Calculations on TiAl3-type Pd3In with LAK yield a density of states within about 0.2 eV of the Fermi energy of 0.339 states/eV per atom and a mean magnitude of the group velocity on the Fermi surface of 7.746 10⁵ m/s. Calculations on PtCu2In (I-4m2) with DFT (r2SCAN) yield a density of states within about 0.2 eV of the Fermi energy of 0.316 states/eV per atom, a mean magnitude of the group velocity on the Fermi surface of 8.954 10⁵ m/s, a direction-averaged Drude plasma frequency of 7.046 eV, a basal-plane Drude plasma energy ħω_p of 6.319 eV, a c-axis unscreened plasma energy of 8.312 eV and a (ρλ)_avg over directions of 9.745 10⁻¹⁶ Ω m². Calculations on SrCa3Pt (Pm-3m) with DFT (r2SCAN) yield an electron-phonon coupling parameter of 0.155 and a mean free path of electrons at 300 K of 16.48 nm. Calculations on Ti2Cd (#12) with PET-MAD-S 1.6 (machine-learned potential) yield a maximum phonon frequency at Γ (simulation cell) of 294.9 cm^-1. Calculations on SrCdSn2O6 (#146) with TASK yield a CBM effective mass of 0.31 m0. Calculations on Cs2KCo3Se6 (#12) with PET-OMat-S (machine-learned potential) yield a Voigt–Reuss–Hill shear modulus of 24.05 GPa, an E_Hill of 61.29 GPa, a maximum phonon frequency at Γ (simulation cell) of 249.4 cm^-1, a ΔH_mix relative to KCoSe2 (R-3m) and CsCoSe2 (R-3m) of 8.012 meV atom⁻¹, a polycrystalline Poisson's ratio ν (Hill average) of 0.274 and a vL (polycrystal) of 3.710 km s⁻¹. With DFT (r2SCAN), we obtain for Mo2Sn3Pb (Fmm2) an average nearest-neighbor distance around Pb (CN = 15) of 3.318 Å. Calculations on RbPN2 (#227) with TASK yield a computed energy band gap of 4.67 eV. With MS-PBEl, we obtain for Sr2NiSi3 (#25) a mean atomic volume of 22.5 Å3/atom. Calculations on CsCaBr2Cl (Cmmm) with optB88-vdW (remark: doubtful: it includes the strain energy of another functional's geometry) yield a ΔH_mix relative to CsCaCl3 (P4/mbm) and CsCaBr3 (P4/mbm) of 1.231 meV atom⁻¹. Calculations on PbZrP2O8 (#164) (at the lattice parameters of BaZrP2O8) with SCAN yield a computed energy band gap of 4.42 eV. Calculations on In2Te (#63) with DFT-PBEsol yield a lowest zone-center optical phonon frequency (negative if imaginary) of 16.55 cm^-1. With DFT (r2SCAN), we obtain for molybdenum dinitride (#187) (8 GPa) a volumetric strain of -2.237 %. With DFT-PBEsol, we obtain for Sr2NiCuP2 (#187) a resistivity ρ at 300 K of 20.1 uOhm cm. With rMS-RPBEl, we obtain for ordered Sn0.75Ge0.25O (#146) a mean atomic volume of 17.8 Å3/atom. With N12, we obtain for CuPtAl2 (#65) a density of states within about 0.2 eV of the Fermi energy of 0.237 states/eV per atom.